Compound, Symmetry, Method, Remark, Formation energy [eV per atom], observed
Ba4CdTe5, I4/mmm, BLYP, doubtful: it includes the strain energy of another functional's geometry, -1.52, -
MgHfPd2, Fm-3m, PBEsol, -, -0.71, -
Ca2Al2O5, Fmmm, SCAN+rVV10, -, -3.41, "Ca2Al2O5 (phase not stated): formation enthalpy = -707 kcal/mol, or -3.41 eV/atom (298 K)"
MgAgSe2O6, C2/m, PBEsol, -, -1.07, -